First-principles data

Compound	Space group	Case	Theory	Remark	Result	observed
UWB4	Cmmm	neutral O interstitial, 24-atom cell, from the pure elements	r²SCAN	doubtful: it includes the strain energy of another functional's geometry	defect formation enthalpy ΔHf -0.15 eV	-
Al2SiSe	I-42d	Ge substituting for Si, 1 in 8	HSE	-	calculated largest gap near EF 1.772 eV; calculated E_LUMO − E_HOMO 1.772 eV	-
ω-WB2	-	B-site S (SB) (site 3 of 3), 1 of 32 replaced	GGA-PBEsol	-	substitutional energy 2.77 eV	-
YRhPdZn intermetallic	#216	-	HLE17	-	calculated energy gap 0.00 eV	-
brannerite-type ThTi2O6	-	-	r²SCAN	-	E_f -3.62 eV atom⁻¹	formation enthalpy = -3095 kJ/mol (monoclinic (thorutite), 298 K)
BaAl2Te4 (barium aluminum telluride)	#125	(101) face, t_film = 5.2 Å	HISS	-	E_vac − E_VBM 5.84 eV	-
GaAl4As2Sb3	Cm	-	MACE-MPA-0 (machine-learned potential)	-	arithmetic mean of the Voigt and Reuss shear moduli 27.43 GPa; Young's modulus (Voigt–Reuss–Hill average) 71.16 GPa; Poisson's ratio νH in the Hill approximation 0.297; Vickers hardness predicted by an empirical model 4.143 GPa; aggregate compressional wave velocity VP 4.725 km s⁻¹; S-wave velocity of the polycrystalline material 2.539 km s⁻¹	-
Ba2Au3 intermetallic	#166	-	r2SCAN+SOC	-	electronic DOS in a window of about ±0.2 eV centered on the Fermi energy 0.537 states/eV per atom	-
Mg14InBi intermetallic	#187	neutral He interstitial (He_i), supercell size: 48 atoms, reference: pure elements	PET-MAD-S 1.6 (machine-learned potential)	-	defect formation enthalpy ΔHf 1.88 eV	-
PdNb2S6 (palladium niobium sulfide)	#12	S-site Te (TeS) (site 2 of 3), 1 of 18 replaced	mBEEF	-	electronic DOS in a window of about ±0.4 eV centered on the Fermi energy 0.126 states/eV per atom	-
HfPdZn4	P6/mmm	Cd substituting for Zn, 1 in 24	GGA-PBEsol	-	substitutional energy 0.57 eV	-
SrZn3Ga9 intermetallic	#12	-	GGA-PBEsol	-	incompressibility 57 GPa	-
Ba2Cu4GeSb3	#21	Sb-site As (AsSb) (4-fold site), 1 of 9 replaced	r2SCAN+SOC	-	electronic DOS in a window of about ±0.4 eV centered on the Fermi energy 0.344 states/eV per atom	-
CsRbTe3	Cmc21	(110) surface, 6.8 Å film	HSE	-	average nearest-neighbor distance ⟨dNN⟩ 3.136 Å; slab thickness d between the centres of the outermost atoms 5.843 Å; minimum atomic pair distance r_min 2.758 Å	-
Ag2CuSbSe4	#121	-	r²SCAN	-	electronic DOS in a window of about ±0.4 eV centered on the Fermi energy 0.285 states/eV per atom	-
Mg2GaGe	P21/m	neutral Ge vacancy, 32-atom cell, from the pure elements	r²SCAN	-	defect formation enthalpy ΔHf 1.18 eV	-